Calculated properties

Crystal  System  Functional  Remark  Minimum bond distance r_min(Zr–O) [Å]  Longest Zr-O bond distance [Å]  Substrate–adsorbate bond distance d(Zr–Cl) [Å]
hydroxylated monoclinic ZrO2(-111) surface (4.5 bridging OH/nm²)  surface Zr atom (bonded to 6 O, and to Cl of the adsorbate; 1.5 Å below the adsorbate-free surface's top heavy atom) beside reacted SiMe3Cl (split into C3H9Si (on O) and Cl (on Zr)), coverage 0.75 per nm²  r2SCAN+rVV10  other products may be lower  2.06  2.33  2.66